tetragonal PTO, P substituting for Pb (P_Pb), substituted fraction x = 1/8 / PBEsol+U (remark: doubtful) / net spin moment of the cell: 0.000 μB / largest spin moment on one atom: 0.002 μB